DFT results

The neutral Ba vacancy (V(Ba)) (12-fold site) in trigonal Ba₃LaFe₂O₉ (barium lanthanum iron oxide) (space group P3̄m1, trigonal) (30-atom cell, from the pure elements) was studied in r2SCAN, where its defect formation energy equals 8.73 eV.

Within PBEsol, a neutral In vacancy (13-fold site) in Pd5In6 (space group C2/m) (33-atom cell, Pd-rich) is found to have a defect formation energy of 0.53 eV.

Within MACE-MPA-0 (machine-learned potential), tetragonal Cd₄MnS₄Se (space group I4̄, tetragonal) is found to have a bulk elastic modulus of 50 GPa.

Within HSE06, Te substituting for B in AlB2-type TaB2 (space group P6/mmm) (1 in 16) is found to have a DOS within ~0.4 eV of EF of 0.291 states/eV per atom.

Within r2SCAN+rVV10, Sn-site Pb (Pb(Sn)) in trigonal intermetallic SrSn₂ (space group P3̄m1, trigonal) (1 in 18) is found to have a substitutional energy of 0.19 eV.

triclinic Cu₃AgCd₂Ge₂Se₄Te₄ (space group P1, triclinic) was studied in PBEsol, where its volume per atom equals 25.9 Å³ per atom.

Bi-site Ti (Ti(Bi)) in orthorhombic LuBiO₃ (lutetium bismuth oxide) (space group Pnma, orthorhombic) (25% Ti) was studied in MN15 (remark: doubtful), where its calculated largest spacing between adjacent energy levels near the Fermi level equals 3.498 eV.

Within PBEsol, the (10-10) surface of Zr2N (space group P-3m1) (11.3 Å film) is found to have a work function φ of 3.12 eV.

Within r2SCAN, Ge-site Mn (Mn(Ge)) (site 1 of 5) in orthorhombic Ge₇C (space group Pmm2, orthorhombic) (1 in 56) is found to have a DOS within ~0.4 eV of EF of 0.083 states/eV per atom, a spin polarization near the Fermi level of 22.04 %, a net spin magnetization integrated over the cell of 3.364 μ_B and a maximum site-projected spin moment of 3.692 μ_B.

Within HSE06, Pt-site Cu (Cu(Pt)) in monoclinic intermetallic WPt₄ (space group C2/m, monoclinic) (1 in 24) is found to have a DOS within ~0.4 eV of EF of 0.536 states/eV per atom.

orthorhombic ScLiHfSe₄ (scandium lithium hafnium selenide) (space group Imma, orthorhombic) was studied in HSE06, where its enthalpy of formation equals -1.69 eV/atom.

O-site P (P(O)) in hexagonal BaAlBO₃F₂ (space group P6̄2c, hexagonal) (1 in 18) was studied in RS-DDH, where its calculated HOMO-LUMO gap equals 4.067 eV, its net spin magnetization integrated over the cell equals 1 μ_B and its maximum site-projected spin moment equals 0.285 μ_B.